Simulation summary

SnCdO2 in P4mm was studied in PBE0@PBE, where its computed band gap equals 1.80 eV.
GaAs in P4/mmm was studied in DFT (PBE), where its shear modulus (Hill average) equals 14.79 GPa, its Young's modulus (Hill average) equals 40.64 GPa, its elastic constant C11 equals 143.4 GPa, its elastic constant C12 equals 14.62 GPa, its elastic constant C13 equals 30.80 GPa and its elastic constant C33 equals 65.97 GPa. In the lab, GaAs (F-43m) shows a Young's modulus of 116 GPa. In the lab, GaAs (zincblende, F-43m) shows a shear modulus of 48.8 GPa (isotropic polycrystal average).
Within PBE+D3(BJ), ordered In0.5Ga0.5S in P-3m1 (+1.5% biaxial strain in (0001), no Poisson relaxation) is found to have a lowest optical phonon at the zone centre (negative if imaginary) of 17.08 cm⁻¹.
Within MACE-MPA-0 (machine-learned potential), Pt3Fe in Pm-3m (constrained to the Ni3Fe lattice) is found to have a bulk modulus of 892 GPa.